Calculated properties

LaFeSi3 in I4mm, #107 | PET-OMat-S (machine-learned potential) | frequency of the lowest Γ-point optical mode (negative values denote imaginary frequencies): 139.5 cm^-1
YScGe2O7 in C2, #5, -2.4% (001) biaxial strain | r2SCAN meta-GGA | calculated direct gap Eg,dir: 4.926 eV